DFT results

wurtzite GaN (space group P63mc), Sc on Ga's site next to interstitial F, net spin 1 μB at charge 0 and 0 μB at charge -1 by HSE06 (remark: one charge is never the lowest (negative U); such barriers missed their lab check, and real ones can be far lower) -> electron capture barrier E_b (classical, CCD, initial charge state q = 0) 0.16 eV
aluminum nitride, Li_Al, spin-polarized, total moment 3 μB at charge state +1 and 2 μB at charge state 0, not the lowest-energy structure but a metastable one at charge state 0 by DD-r²SCAN (remark: the spin is unsure; the carrier changes its orbital on the way; from an extrapolated curve; such barriers missed their lab check, and real ones can be far lower) -> hole capture barrier E_b (classical, CCD, initial charge state q = 0) 0.01 eV